At the r²SCAN+D3(BJ) level, a 2D sheet of CdTeMoO₆ [No. 113] (N = 2 layers) shows a direction-averaged hole mass mh (harmonic mean) of 3.866 m_e.
At the RPBE level, sulfur replacing nitrogen (SN) in w-BN [No. 186] (1 of 18 replaced) (remark: doubtful: it includes the strain energy of another functional's geometry) shows an energy of substitution of 8.17 eV.
According to DFT (PBE), antimony replacing sulfur (SbS) in sulvanite Cu₃TaS₄ (1 of 16 replaced) has an energy of substitution of 2.31 eV.
At the r2SCAN meta-GGA level, Sc5InN6 [C2/m] shows a ΔHf of -1.82 eV atom⁻¹.
At the r²SCAN+D3(BJ) level, a 2D sheet of Sn₃SSe₅ [No. 8] (N = 4 layers) shows an average nearest-neighbor distance ⟨dNN⟩ of 2.664 Å, a thickness between the outermost atoms of 21.81 Å and an avg. interlayer spacing of 6.206 Å.
At the DFT (PBEsol) level, Li3AgC2O6 [P1] shows a calculated VBM–CBM gap of 2.50 eV.
At the vdW-DF-cx level, PtGe2 [Pnnm] shows a DOS within ~0.2 eV of EF of 0.353 states/eV per atom.
According to DFT (PBEsol), the (101̄0) LuF₃ surface [No. 164] (thickness t = 13.4 Å) has an E_vac − E_VBM of 8.69 eV.
According to DFT (PBE), Ge₄Si₃ [No. 8] has an a of 6.900 Å, a cell length b of 3.984 Å and a lattice parameter c of 22.87 Å.
At the r2SCAN meta-GGA level, a neutral niobium vacancy (VNb) (site 2 of 2) in ordered Ta₀.₂₅Nb₀.₇₅N [No. 187] (cell size N_atoms = 32) shows a DOS within ~0.4 eV of EF of 0.220 states/eV per atom.
According to DFT (PBEsol), ordered Sn₀.₅GeSi₃.₅C [No. 8] has an average volume per atom of 17.5 Å³ per atom.
At the r2SCAN meta-GGA level, the (010) ordered Ga₀.₇₅Al₀.₂₅As₀.₅P₀.₅ surface [No. 8] (thickness t = 5.9 Å) shows a conduction band minimum below the vacuum level of 4.90 eV.
According to DFT (PBEsol), the (001) rutile-type SiO₂ surface (thickness t = 4.0 Å) has an E_surf of 3.20 J/m². In the lab, SiO2 (phase not stated) shows a mean surface energy of 0.287 J/m² (surface free energy in vacuo).
According to PET-OMat-S (machine-learned potential), the (100) In₂Al₅ surface [No. 12] (thickness t = 8.9 Å) has an E_surf of 0.72 J/m².
At the rev-vdW-DF2 level, CoSO [No. 156] shows an average volume per atom of 11.9 Å³ per atom.
At the DFT (PBEsol) level, the (101̄0) CoCu surface [No. 164] (thickness t = 8.6 Å) shows a DOS within ~0.2 eV of EF of 0.694 states/eV per atom, a spin polarisation in the vicinity of the Fermi level of -50.73 % and a maximum site-projected spin moment of 1.703 Bohr magnetons.
At the MACE-MPA-0 (machine-learned potential) level, a neutral O vacancy (next to 3 Mg and 1 Zn) in MgZn2O3 [P21] (24-atom cell, from the pure elements) shows a formation enthalpy of 5.99 eV.
At the PET-MAD-S 1.6 (machine-learned potential) level, ordered Be₂Zn₃Se₀.₅S₁.₅Te₃ [No. 6] shows a bulk elastic modulus of 57 GPa.
At the MEAM (force field) level, the (110) MnNi₂ surface [No. 139] (thickness t = 7.5 Å) shows an E_surf of 1.82 J/m².
At the HSE06@PBE level, the (110) NaS₂ surface [No. 122] (thickness t = 10.3 Å) shows an E_vac − E_VBM of 6.14 eV.
According to SevenNet-0 (machine-learned potential), arsenic replacing silicon (AsSi) (site 1 of 2) in ordered Ba₀.₅Sr₀.₅Si₂ [No. 10] (1 of 16 replaced) has an energy of substitution of -0.59 eV.
According to DFT (PBE), Ga₂Te₃ [No. 9] has a ΔHf of -0.32 eV atom⁻¹. Measurements on Ga2Te3 (F-43m) find a formation enthalpy of -193 kJ/mol (298 K, calorimetry).
At the DFT (PBE) level, molybdenum replacing niobium (MoNb) in NbPb₂ [No. 180] (16.7% Mo-doped) shows a DOS within ~0.4 eV of EF of 0.653 states/eV per atom.
At the DFT (PBE) level, the (110) surface of NiSi2 [Fm-3m] (7.7 Å film) shows a DOS within ~0.2 eV of EF of 0.268 states/eV per atom.